Computed values

ZnSe [F4̄3m], 1/2⟨110⟩{001} edge dislocation, b = 1/2⟨110⟩, line direction ⟨110⟩, slip plane (001), lowest-energy core found, periodic dislocation dipole, core separation 19 Å
functional: r2SCAN
remark: not checked against measurements; the crystal between the cell's cores is strongly sheared
shortest Zn-Se bond (at the Zn core): 2.33 Å
longest Zn-Se bond (at the Zn core): 2.66 Å
Zn-Zn bond length (at the Zn core): 2.30 Å